platinum gold telluride PtAuTe2 [R3m, rhombohedral] | r2SCAN+D4 | volume: 23.6 Å³ per atom
Mg6B11N2 [R-3m, rhombohedral] | DFT-r2SCAN | bulk modulus B_0: 128 GPa
HgCd2 intermetallic [P63/mmc, hexagonal], (10-11) surface | r2SCAN+rVV10 | surface formation energy: 0.61 J/m²
Sc2Ta2C3N [R-3m, rhombohedral] | DFT-r2SCAN | ρ_calc: 9.09 g/cm³ | energy relative to competing phases: 22 meV/atom | E_coh: 7.60 eV per atom | N(E_F): 0.20 per eV per atom
gold aluminum nitride Au2Al7N7 [P3m1, trigonal], (0001) surface | DFT-r2SCAN | surface formation energy: 1.16 J/m²
NiO2 [P42/mnm] | DFT-r2SCAN | formation energy from the elements: -0.76 eV per atom
AgTe [Pbca] | r2SCAN+rVV10 | calculated energy gap: 0.54 eV; vs measured: AgTe (orthorhombic, Pnma): band gap 0.73 eV
AlSiCN [R3m, rhombohedral] | DFT-r2SCAN | ρ_calc: 3.24 g/cm³ | E_coh: 6.08 eV per atom
CdP2 [I4122] | r2SCAN+rVV10 | shear modulus G: 29 GPa | Young's modulus E: 74 GPa
orthorhombic MnCoGe, (210) surface | DFT-r2SCAN | surface formation energy: 1.63 J/m²
potassium yttrium oxide KYO2 [R-3m, rhombohedral] | r2SCAN+U | calculated energy gap: 4.55 eV
La2Pt2O7 [Fd-3m], temperature: 300 | Boltzmann equation in PET-MAD, on a structure that the potential relaxed and DFT didn't | off-diagonal fraction κ_OD/κ_L at room temperature (phonon Boltzmann transport, MLFF): 3.78 % | MLIP-BTE ratio of four-phonon to total scattering for heat-conducting modes at room temperature: 8.8 % | mean free path above which phonons carry half of the heat at room temperature (Boltzmann transport, machine-learned potential): 176.1 nm | BTE-calculated a-axis lattice thermal conductivity κ_L at room temperature using a machine learning potential (MLP): 14.26 W/mK | κ_L along b at room temperature (BTE, MLIP): 14.26 W/mK | c-axis phonon thermal conductivity κ_ph at room temperature (Boltzmann transport equation, MLFF): 14.26 W/mK